Computed values

* amorphous In-Ga oxide (In:Ga = 2:1), In atom (with a share of the trapped electrons; neighbours O at 2.13, 2.17, 2.24 and 2.40 Å; nearest metal Ga at 2.99 Å; 4.08 Å from the defect) at interstitial H (charge -1; as a hydroxyl; nearest metals In at 2.4 Å, In at 2.5 Å, In at 2.5 Å, In at 2.9 Å and Ga at 3.2 Å): HSE06 on r2SCAN geometries (remark: such values missed their lab check, which had only other elements; a learned potential made the glass; it may ionize in a larger cell; metals trap two of the electrons, and in HSE06 such forms are almost never as stable as charge +1; includes a lasting rearrangement of the glass) C_Q (e²qQ/h) of ¹¹⁵In -259 MHz, electric field gradient asymmetry parameter 0.72